DFT results

rev-vdW-DF2 gives antiparallel bilayer HfS2 with AbC AcB stacking (8 GPa out-of-plane compression, bottom-to-top site notation, anions capitalized) (remark: not checked against measurements) an electrostatic potential step (vacuum above minus below) of 7.8 mV, an interlayer shear mode of rigid layers of 28.4 cm-1, an interlayer breathing mode of rigid layers of 65.4 cm-1 and a mean electrostatic potential at the upper layer's atoms minus the lower's of -4.3 mV.
HSE06-D3(BJ) on r²SCAN+rVV10 geometries predicts that 4 ML MoS2 with layer sequence (AbA)(BcB)(CaC)(BcB) (stacking order: bottom → top, anions: uppercase) (remark: not checked against measurements) has an electrostatic potential step (vacuum above minus below) of -51.3 mV and an out-of-plane 2D polarization (positive upward) of -0.454 pC/m.
rev-vdW-DF2 predicts that a bilayer of WSSe (S-W-Se from the bottom) on MoSSe (S-Mo-Se from the bottom) in AbA BaB stacking (stacking sequence read from the bottom up, capital letters denote anions, lattice-matched by strain) (remark: not checked against measurements) has an electrostatic potential step (vacuum above minus below) of 1415.6 mV, an interlayer shear mode of rigid layers of 18.2 cm-1 and an interlayer breathing mode of rigid layers of 31.7 cm-1.
HSE06-D3(BJ) on r²SCAN+rVV10 geometries gives a 5-layer stack of BN in Ab Bc Ca Ab Bc stacking (stacking order: bottom → top, anions: uppercase) (remark: not checked against measurements) an electrostatic potential step (vacuum above minus below) of 463.4 mV and an out-of-plane 2D polarization (positive upward) of 4.103 pC/m.
HSE06-D3(BJ) on r²SCAN+rVV10 geometries gives a bilayer of WSSe (Se-W-S from the bottom) on WSe2 in AbA AbA stacking (stacking sequence read from the bottom up, capital letters denote anions, lattice-matched by strain) (remark: not checked against measurements) an electrostatic potential step (vacuum above minus below) of -729.5 mV.
HSE06-D3(BJ) on r²SCAN+rVV10 geometries gives a 4-layer stack of H-MoTe2 in AbA BcB CaC BcB stacking (stacking order: bottom → top, anions: uppercase) (remark: not checked against measurements) an electrostatic potential step (vacuum above minus below) of -53.1 mV and an out-of-plane 2D polarization (positive upward) of -0.470 pC/m.
HSE06-D3(BJ) on r²SCAN+rVV10 geometries gives a 4-layer stack of MoSe2 in AbA BcB CbC AcA stacking (sites lettered from the bottom, anions in capitals) (remark: not checked against measurements) an electrostatic potential step (vacuum above minus below) of 0.0 mV and an out-of-plane 2D polarization (positive upward) of 0.000 pC/m.
optB86b-vdW gives a parallel bilayer of SnS2 on ZrS2 in AbC CaB stacking (stacking sequence read from the bottom up, capital letters denote anions, lattice-matched by strain) (remark: not checked against measurements) an electrostatic potential step (vacuum above minus below) of 127.1 mV.
HSE06-D3(BJ) on r²SCAN+rVV10 geometries gives a parallel bilayer of SnSe2 on ZrSe2 midway between AbC AbC and AbC BcA stacking (sites lettered from the bottom, anions in capitals, strained to a common lattice) (remark: not checked against measurements) an electrostatic potential step (vacuum above minus below) of -9.5 mV.
HSE06-D3(BJ) on r²SCAN+rVV10 geometries predicts that a parallel bilayer of PtSe2 on HfS2 in AbC AbC stacking (sites lettered from the bottom, anions in capitals, strained to a common lattice) (remark: not checked against measurements) has an electrostatic potential step (vacuum above minus below) of -76.5 mV.
optB86b-vdW gives an antiparallel bilayer of CdI2-type ZnCl2 on H-MoTe2 midway between AbA BaC and AbA CbA stacking (sites lettered from the bottom, anions in capitals, strained to a common lattice) (remark: not checked against measurements) an electrostatic potential step (vacuum above minus below) of 121.6 mV.
HSE06-D3(BJ) on r²SCAN+rVV10 geometries gives an antiparallel bilayer of HfS2 on GaS in AbbA AcB stacking (sites lettered from the bottom, anions in capitals, strained to a common lattice) (remark: not checked against measurements) an electrostatic potential step (vacuum above minus below) of -65.3 mV.